{"compound": "F-covered TiN(111) with all sites of the next N plane occupied by F", "system": "MoF6 adsorbed, 0.93 nm² cell", "method": "r²SCAN+rVV10", "remark": "includes a rearrangement of the surface", "shortest fluorine–titanium distance, from the molecule to the surface [angstrom]": 1.90, "maximum Mo-F bond elongation upon adsorption [%]": 19, "Bader charge of the adsorbate [e]": -1.39}